LaPrN₂ (P3m1, No. 156) | HSE06 (remark: 4f levels left out) | calculated bandgap: 2.41 eV
H₄P₂O₂ (P2₁, No. 4) | r²SCAN+D4 | net magnetization: 0.00 μB per atom
LiBF₄ (I4₁/amd, No. 141) | HSE06 | calculated bandgap: 11.24 eV
Li₂VO₃ (C2/m, No. 12) | r2SCAN | maximum local magnetic moment: 0.75 Bohr magnetons | magnetization: 0.00 T | ferromagnetic stabilization energy relative to the lowest competing magnetic order: -17 meV per magnetic atom